First-principles data

TM run on K2PtCl6-type K2TiCl6, (111)-oriented surface, film thickness 5.6 Å (remark: doubtful: it includes the strain energy of another functional's geometry) finished: specific surface energy = 0.1 J/m2
hybrid DFT (HSE06) run on Ta2RuPt (I4/mmm), (100)-oriented surface, film thickness 6.1 Å (remark: doubtful: it includes the strain energy of another functional's geometry) finished: specific surface energy = 3.0 J/m2
PET-OMat-S (machine-learned potential) run on LaAg3Sb2 (P-3m1), (10-10)-oriented surface, film thickness 4.0 Å finished: specific surface energy = 0.8 J/m2
DFT (r2SCAN) run on Au2In6Sn (P-3m1), (10-10)-oriented surface, film thickness 8.0 Å finished: specific surface energy = 0.6 J/m2
rVV10 run on Ti2Mo3 (R-3m), (11-20)-oriented surface, film thickness 13.2 Å (remark: doubtful: it includes the strain energy of another functional's geometry) finished: specific surface energy = 2.6 J/m2
r2SCAN+rVV10 run on Sc2S3 (Fddd), (010)-oriented surface, film thickness 7.7 Å finished: specific surface energy = 0.7 J/m2
DFT (LDA) run on Pt2NiIn4 (R-3m), (10-11)-oriented surface, film thickness 10.9 Å (remark: doubtful: it includes the strain energy of another functional's geometry) finished: specific surface energy = 1.1 J/m2
r2SCAN+SOC run on Ti3Nb3Ge2Si (P-62m), (10-10)-oriented surface, film thickness 5.9 Å finished: specific surface energy = 2.4 J/m2
DFT (LDA) run on V5Se2S2 (C2/m), (001)-oriented surface, film thickness 6.4 Å (remark: doubtful: it includes the strain energy of another functional's geometry) finished: specific surface energy = 1.0 J/m2
DFT (PBEsol) run on Sc3RuPt2 (P-3m1), (10-10)-oriented surface, film thickness 15.8 Å finished: specific surface energy = 1.7 J/m2
r2SCAN+D3(BJ)-ATM run on InAl2BAs4 (R3m), (11-20)-oriented surface, film thickness 5.9 Å (remark: doubtful: it includes the strain energy of another functional's geometry) finished: specific surface energy = 0.7 J/m2
DFT (r2SCAN) run on RuNi2Cu (P-6m2), (11-20)-oriented surface, film thickness 3.8 Å (remark: doubtful: it includes the strain energy of another functional's geometry) finished: specific surface energy = 2.4 J/m2
MS-B86bl run on ZrPd5In4 (P4/mmm), (110)-oriented surface, film thickness 9.4 Å (remark: doubtful: it includes the strain energy of another functional's geometry) finished: specific surface energy = 0.9 J/m2
DFT (PBEsol) run on Ti3Mo2Pt (Cmmm), (010)-oriented surface, film thickness 13.2 Å finished: specific surface energy = 2.4 J/m2
MEAM (force field) run on MnFe2Ni3 (P4/nmm), (100)-oriented surface, film thickness 7.0 Å finished: specific surface energy = 2.0 J/m2
HSE12 run on Au6GeBi2 (P-3m1), (0001)-oriented surface, film thickness 12.3 Å (remark: doubtful: it includes the strain energy of another functional's geometry) finished: specific surface energy = 0.5 J/m2
DFT (r2SCAN) run on ScCoPdAl (F-43m), (110) surface, 4.3 Å film (remark: doubtful: it includes the strain energy of another functional's geometry) finished: specific surface energy = 1.6 J/m2
hybrid DFT (HSE06) run on Rh4Pd (Immm), (001) surface, 13.5 Å film (remark: doubtful: it includes the strain energy of another functional's geometry) finished: specific surface energy = 2.6 J/m2
DFT (r2SCAN) run on Mg2C3 (Pnnm), (100) surface, 13.2 Å film finished: specific surface energy = 1.5 J/m2
r2SCAN+rVV10 run on LaScNi2Si2 (P-3m1), (11-20)-oriented surface, film thickness 4.1 Å finished: specific surface energy = 1.7 J/m2
DFT (r2SCAN) run on Tl2PtCl6 (Fm-3m), (111)-oriented surface, film thickness 5.6 Å finished: specific surface energy = 0.1 J/m2
HISS run on Zr3RuFe2 (P4/mmm), (101)-oriented surface, film thickness 6.0 Å (remark: doubtful: it includes the strain energy of another functional's geometry) finished: specific surface energy = 2.1 J/m2
DFT (r2SCAN) run on ordered Hf0.5Zr0.5N (P-6m2), (11-20)-oriented surface, film thickness 9.4 Å finished: specific surface energy = 2.6 J/m2
MS1 run on NiCu2Zn3 (P4/mmm), (110) surface, 3.7 Å film (remark: doubtful: it includes the strain energy of another functional's geometry) finished: specific surface energy = 1.5 J/m2
DFT (PBEsol) run on FeAlGe (P4/nmm), (001) surface, 16.4 Å film finished: specific surface energy = 1.5 J/m2
hybrid DFT (HSE06) run on In3AsSSe2 (Pmn21), (100) surface, 10.3 Å film finished: specific surface energy = 0.4 J/m2
MEAM (force field) run on Rh (Fm-3m), (001) surface, 17.0 Å film finished: specific surface energy = 2.9 J/m2
hybrid DFT (HSE06) run on CsSrBr3 (R-3), (10-11)-oriented surface, film thickness 13.4 Å finished: specific surface energy = 0.2 J/m2
DFT (r2SCAN) run on Co (R-3m), (0001)-oriented surface, film thickness 22.6 Å finished: specific surface energy = 2.3 J/m2 [experiment: Co (phase not stated): mean surface energy = 2.282 J/m² (high temperature, printed temperature unit doubtful)]
PET-OMat-S (machine-learned potential) run on B1 NpS, (001)-oriented surface, film thickness 8.1 Å finished: specific surface energy = 0.7 J/m2
DFT (PBEsol) run on Mg3Y3AgZn2 (P-62m), (10-10) surface, 6.5 Å film finished: specific surface energy = 1.3 J/m2
hybrid DFT (HSE06) run on TiMo (Pmmn), (010)-oriented surface, film thickness 7.9 Å (remark: doubtful: it includes the strain energy of another functional's geometry) finished: specific surface energy = 2.7 J/m2